DFT results

At the rev-vdW-DF2 level, the band of the O-H stretch of OH bonded to Hf and Ta (one mode per cell) at the reacting site after the step Ta-O-H* + HfCl4 → Ta-O-HfCl3* + HCl (earlier: TaCl5 binds at O-H and loses Cl as HCl, then H2O replaces the grafted group's Cl with OH, releasing HCl (four times)) on α-cristobalite SiO2(101) with 4.9 single silanols per nm² (1.6 nm² cell) (remark: not checked against measurements; the product may have lower forms) shows an integrated IR absorption intensity per cell, polarised along the surface normal of 9.6 km/mol. At the DFT-PBEsol level, the band of the bend of CH bonded to two C (the 6th highest in wavenumber of 9 such; one mode per cell) at the reacting site after the step N-H* + SiPh(OMe)3 → N-SiPh(OMe)2* + MeOH on β-Si3N4(0001) with NH2 and NH coverages of 6.0 and 6.0 nm⁻² (1.5 nm² cell) (remark: not checked against measurements; the product may have lower forms; rough, from few k-points) shows an IR band intensity per simulation cell (sum over both field directions parallel to the surface) of 17 km/mol.